Computed values

Calculations on a neutral vacant zirconium site (VZr) in CrTi2ZrN4 (#139) (32-site supercell, all Δμ = 0 relative to the elemental phases) with DFT (PBEsol) yield a formation energy E_f of 3.86 eV. Calculations on a neutral vacant hydrogen site (VH) in RbK2H2F (#139) (30-site supercell, all Δμ = 0 relative to the elemental phases) with DFT (r2SCAN) yield a formation energy E_f of 1.14 eV. With DFT (r2SCAN), we obtain for a neutral vacant uranium site (VU) in USbTe (#129) (24-site supercell, all Δμ = 0 relative to the elemental phases) (remark: doubtful: it includes the strain energy of another functional's geometry) a formation energy E_f of 3.27 eV. With N12, we obtain for a neutral aluminum-on-titanium antisite defect (AlTi) (site 2 of 3) in Ti5TaAl2C4 (#164) (48-site supercell, all Δμ = 0 relative to the elemental phases) (remark: doubtful: it includes the strain energy of another functional's geometry) a formation energy E_f of 2.00 eV. With r2SCAN+SOC, we obtain for a neutral vacant zinc site (VZn) in BaAuZn2Ge (#107) (25-site supercell, all Δμ = 0 relative to the elemental phases) (remark: doubtful: it includes the strain energy of another functional's geometry) a formation energy E_f of 0.81 eV. Calculations on a neutral astatine-on-bromine antisite defect (AtBr) in GeBrAt (#156) (27-site supercell, all Δμ = 0 relative to the elemental phases) with PET-MAD-S 1.6 (machine-learned potential) (remark: doubtful: it includes the strain energy of another functional's geometry) yield a formation energy E_f of 0.74 eV. With PET-MAD-S 1.6 (machine-learned potential), we obtain for a neutral germanium-on-aluminum antisite defect (GeAl) in Y3PtAl3Ge2 (#189) (27-site supercell, all Δμ = 0 relative to the elemental phases) a formation energy E_f of 0.75 eV. With DFT (r2SCAN), we obtain for a neutral vacant germanium site (VGe) (site 1 of 4) in GeSiC (#1) (48-site supercell, all Δμ = 0 relative to the elemental phases) a formation energy E_f of -0.60 eV. With DFT (PBEsol), we obtain for a neutral As vacancy (site 4 of 5) in InAl7PAs7 (Cm) (32-atom cell, from the pure elements) a formation energy E_f of 3.76 eV. Calculations on a neutral O vacancy (3-fold site) in YWO4 (Cmmm) (24-atom cell, from the pure elements) with DFT (PBEsol) yield a formation energy E_f of 5.85 eV. With DFT (r2SCAN), we obtain for a neutral interstitial hydrogen atom (H_{i}) in Hf2Ir5Pt (#55) (32-site supercell, all Δμ = 0 relative to the elemental phases) a formation energy E_f of 0.18 eV. Calculations on a neutral sulfur-on-silver antisite defect (SAg) in Sc2Ag2SnS6 (#12) (33-site supercell, all Δμ = 0 relative to the elemental phases) with DFT (LDA) (remark: doubtful: it includes the strain energy of another functional's geometry) yield a formation energy E_f of 0.90 eV. With hybrid DFT (HSE06), we obtain for a neutral vacant selenium site (VSe) (site 2 of 6) in Na2In2GeSe6 (#9) (44-site supercell, all Δμ = 0 relative to the elemental phases) a formation energy E_f of 1.31 eV. Calculations on a neutral zirconium interstitial (Zr_{i}) in Zr2Sn3Se10 (#12) (30-site supercell, all Δμ = 0 relative to the elemental phases) with r2SCAN+D3(BJ) yield a formation energy E_f of -2.67 eV. Calculations on a neutral yttrium-on-aluminum antisite defect (YAl) (14-fold site) in LaY4Al5 (#123) (40-site supercell, all Δμ = 0 relative to the elemental phases) with hybrid DFT (HSE06) (remark: doubtful: it includes the strain energy of another functional's geometry) yield a formation energy E_f of 1.72 eV. With DFT (PBEsol), we obtain for a neutral Si vacancy in NpSi2 (C2/c) (24-atom cell, Si-rich) a formation energy E_f of 1.05 eV. With r2SCAN+SOC, we obtain for a neutral vacant indium site (VIn) (site 1 of 4) in In2AlAsSb2 (#6) (24-site supercell, all Δμ = 0 relative to the elemental phases) (remark: doubtful: it includes the strain energy of another functional's geometry) a formation energy E_f of 2.33 eV. With DFT (r2SCAN), we obtain for a neutral Tl interstitial in Cs4TlCl5 (I4) (40-atom cell, from the pure elements) a formation energy E_f of 1.49 eV. Calculations on a neutral vacant titanium site (VTi) (site 2 of 2) in Ti6CuAl (#187) (24-site supercell, all Δμ = 0 relative to the elemental phases) with DFT (PBEsol) yield a formation energy E_f of 1.91 eV. Calculations on a neutral vacant germanium site (VGe) (site 3 of 3) in Ca2Cu3ZnGe4 (#115) (30-site supercell, all Δμ = 0 relative to the elemental phases) with DFT (LDA) (remark: doubtful: it includes the strain energy of another functional's geometry) yield a formation energy E_f of 2.32 eV. With DFT (PBEsol), we obtain for a neutral Au-on-Pd antisite in SrPd3Au2 (P6/mmm) (36-atom cell, from the pure elements) a formation energy E_f of -0.24 eV. Calculations on a neutral zinc-on-cadmium antisite defect (ZnCd) in CdZn3Te4 (#1) (32-site supercell, all Δμ = 0 relative to the elemental phases) with DFT (PBEsol) yield a formation energy E_f of -0.08 eV. Calculations on a neutral Nb-on-Al antisite in Nb4Mn5Al (P4/mmm) (40-atom cell, from the pure elements) with DFT (PBEsol) yield a formation energy E_f of -0.06 eV. Calculations on a neutral vacant tin site (VSn) (site 1 of 4) in Sn12GeSiO16 (#156) (30-site supercell, all Δμ = 0 relative to the elemental phases) with DFT (PBEsol) yield a formation energy E_f of 3.52 eV.